We ran hybrid DFT (HSE06) on substitutional Co on the Sb site in stibnite Sb$_2$S$_3$ (at the 4c position, 5 × S at ⟨d⟩ = 2.70 Å) (remark: this charge state isn't settled) and found that its nearest-neighbour Co–S distance, charge state +5 is 2.25 Å, its displacement of Co from the lattice site in charge state +5 is 0.78 Å, its nearest-neighbour Co–S distance, charge state -1 is 2.35 Å, its displacement of Co from the lattice site in charge state -1 is 0.45 Å, its nearest-neighbour Co–S distance, charge state -3 is 2.36 Å and its displacement of Co from the lattice site in charge state -3 is 0.24 Å.